ZrCrB [P4/nmm] | r2SCAN+SOC | μ$_{orb}$ of Cr (spins ∥ c): -0.004 μ_B | chromium orbital moment m$_{orb}$ for S ∥ a: -0.004 μ_B
Ba$_{2}$RuIrGe$_{2}$ [#115] | r2SCAN+rVV10 | Ba 5p orbital occupancy per atom: 5.9 | occupied Ba 5p band center relative to the Fermi level: -14.03 eV | Ru 4d orbital occupancy per atom: 7.6 | occupied Ru 4d band center relative to the Fermi level: -2.19 eV | Ir 5d orbital occupancy per atom: 8.2 | occupied Ir 5d band center relative to the Fermi level: -2.97 eV
FrGaGe [#187] | r2SCAN meta-GGA | V$_{zz}$ at the Fr nucleus: -36.5 ×10²¹ V/m² | EFG asymmetry (Fr): 0.00 | V$_{zz}$ at the Ga nucleus: 12.3 ×10²¹ V/m² | EFG asymmetry (Ga): 0.00 | magnitude of C$_{Q}$(Ga): 50.8 MHz | highest ν$_{NQR}$(Ga): 25.4 MHz
Hf$_{2}$VIr$_{3}$ [#166] | r2SCAN meta-GGA | NN V–Ir separation: 2.51 Å | NN Hf–Ir separation: 2.88 Å
Ca$_{2}$Pd$_{4}$Ga$_{3}$Sn [#115], 119Sn Mössbauer spectrum | r2SCAN meta-GGA | isomeric shift of Sn referred to CaSnO$_{3}$ or SnO$_{2}$: 1.76 mm/s | nuclear quadrupole splitting of Sn: 0.93 mm/s | V$_{zz}$ at the Sn nucleus: -11.2 ×10²¹ V/m² | EFG asymmetry (Sn): 0.00
ScZrZn$_{4}$ [#216] | r2SCAN meta-GGA | average volume of scandium atoms by Bader partitioning: 12.3 Å³ | average volume of zirconium atoms by Bader partitioning: 17.9 Å³ | average volume of zinc atoms by Bader partitioning: 17.4 Å³
SrPbBr$_{2}$F$_{2}$ [#99] | r2SCAN meta-GGA | formation enthalpy: -2.62 eV/atom
YCuAu$_{4}$Ga$_{2}$ [#166] | r2SCAN meta-GGA | Ga 4s orbital occupancy per atom: 1.4 | occupied Ga 4s band center relative to the Fermi level: -6.76 eV | Ga 4p orbital occupancy per atom: 2.5 | occupied Ga 4p band center relative to the Fermi level: -3.80 eV
NbW$_{3}$(PO$_{4}$)$_{6}$ [#1] | r2SCAN+U | total spin magnetic moment with spin-orbit coupling: 4.85 μB per formula unit
CsRb$_{2}$IrH$_{6}$ [#225] | r2SCAN meta-GGA | formation enthalpy: -0.43 eV/atom
Ni$_{3}$O(OH)$_{4}$ [#164] | r2SCAN+U+rVV10 | NN O–H separation: 0.96 Å | NN Ni–O separation: 2.05 Å
GdTeAt [Pmmn] | r2SCAN+rVV10 | largest magnetic moment from the spin density integrated over an atomic sphere: 7.03 μ_B